Crystal; Space group; System; Functional; Remark; Specific surface energy [J m⁻²]
Co4Fe9; I4/m; (100) surface; r2SCAN; -; 2.75
wurtzite-derived zinc silicon nitride; -; (110) surface; r2SCAN; -; 2.08
lithium hydride (LiH); F-43m; (210) surface; r²SCAN+rVV10; -; 0.73
Mn3Mo4Ti; R-3m; (10-11) surface; r2SCAN; -; 2.31
NaInS2; R-3m; (10-17) surface; r2SCAN; -; 0.43
Fe3VScLu; P6_3mc; (10-11) surface; r2SCAN; -; 1.97
CoW2Ti; Fm-3m; (100) surface; PBEsol; -; 2.66
Mg2TiNbO5N; P1; (121) surface; r2SCAN; -; 1.19
WNb2O5I6; C2; (20-1) surface; r²SCAN+D4; -; 0.20
CuSrN; P4_2/mmc; (101) surface; r2SCAN; -; 1.01
Pd9Co3Ti3Sc; P-3m1; (10-11) surface; r2SCAN; -; 1.89
Mg6Sb3As; P3m1; (01-13) surface; r²SCAN+rVV10; may be polar; 0.65
CoMn3; P4_2/mnm; (110) surface; r2SCAN; -; 1.77
As4Se3S3; P31m; (0001) surface; r²SCAN+rVV10; may be polar; 0.27
MnHfAs; Pnma; (013) surface; r2SCAN; -; 1.64
BiI2F; P-3m1; (0001) surface; r²SCAN+rVV10; -; 0.30